Calculated properties

Ca2Au3Zn4Sn (space group C222), Ni substituting for Au (8-fold site), 1 in 9 | HSE06 hybrid DFT | substitution energy: 0.53 eV
SnIn<sub>2</sub>AgAu<sub>2</sub> (space group P-4m2, no. 115), Bi at the Sn position (Bi<sub>Sn</sub>), sublattice concentration 1/4 | r2SCAN meta-GGA | substitution energy: 0.27 eV
rhombohedral SnBaK2I6 (space group R3, no. 146), Ca substituting for K (Ca_{K}) (site 1 of 2), site fraction 1/6 | r2SCAN meta-GGA | substitution energy: 0.20 eV
MoTiSiGe (space group Pmm2, no. 25), Al at the Ge position (Al<sub>Ge</sub>), sublattice concentration 1/8 | DFT-LDA (remark: doubtful: it includes the strain energy of another functional's geometry) | substitution energy: 0.17 eV